Formula, Space group, Method, Result
Hf2NpBa3O9, P-3m1, DFT-HSE06, calculated direct gap E_g^dir 3.73 eV
UNa5Se5, C2/m, r2SCAN+rVV10, calculated direct gap E_g^dir 1.33 eV; calculated electronic band gap E_g with SOC included 1.06 eV